Simulation summary

[r²SCAN+rVV10] Ca₄AsSe₂I (P2/m): energy separation ΔE to the next valence band = 0.25 eV
[r²SCAN] strontium zinc oxysulfide (Cmcm): energy separation ΔE to the next valence band = 0.34 eV
[r²SCAN] Rb₂AgRhF₆ (Fm3̄m): energy separation ΔE to the next valence band = 0.00 eV
[r²SCAN+rVV10] CsLi₃Ca₄Br₁₂ (Im3̄): energy separation ΔE to the next valence band = 0.00 eV
[r²SCAN] LiNbFeGe (F4̄3m): energy separation ΔE to the next valence band = 0.00 eV
[r²SCAN+rVV10] KZnInCl₄ (P2₁/m): energy separation ΔE to the next valence band = 0.00 eV
[r²SCAN] cadmium pyroantimonate (Fd3̄m): energy separation ΔE to the next valence band = 0.00 eV
[r²SCAN] Pb₃Bi₂O₈ (C2/m): energy separation ΔE to the next valence band = 0.15 eV
[r²SCAN+rVV10] RbLa₂AgS₄ (Cmcm): energy separation ΔE to the next valence band = 0.00 eV
[r²SCAN+rVV10] Pb₂PdBr₆ (P2₁/c): energy separation ΔE to the next valence band = 0.14 eV
[r²SCAN] K₃Lu(BO₃)₂ (Pnnm): energy separation ΔE to the next valence band = 0.00 eV
[r²SCAN+rVV10] K₄HCl₂F (P2/m): energy separation ΔE to the next valence band = 1.68 eV
[r²SCAN+rVV10] YAuTe₂ (R3m): energy separation ΔE to the next valence band = 0.12 eV
[r²SCAN] ZrPtPb (F4̄3m): energy separation ΔE to the next valence band = 0.00 eV
[r²SCAN] Ra₃Bi₂O₆ (I4/mmm): energy separation ΔE to the next valence band = 1.22 eV
[r²SCAN] CsY(CO₃)₂ (C2/c): energy separation ΔE to the next valence band = 0.18 eV
[r²SCAN+rVV10] Cd(NH₃)₂S (C2/c): energy separation ΔE to the next valence band = 0.00 eV
[r²SCAN+rVV10] Sr2ZnP2 (Cmc21): energy separation ΔE to the next valence band = 0.14 eV
[r²SCAN+U] cobalt sesquioxide (Pbca): energy separation ΔE to the next valence band = 0.00 eV
[r²SCAN+rVV10] Ruddlesden-Popper rubidium tetrachlorocadmate: energy separation ΔE to the next valence band = 0.04 eV
[r²SCAN] KNbMoO6 (P3): energy separation ΔE to the next valence band = 0.00 eV
[r²SCAN] SrCu₂SiSe₄ (I222): energy separation ΔE to the next valence band = 1.42 eV
[r²SCAN] PbHfSi2O7 (C2): energy separation ΔE to the next valence band = 0.84 eV
[r²SCAN] LiInSi₂O₆ clinopyroxene: energy separation ΔE to the next valence band = 0.02 eV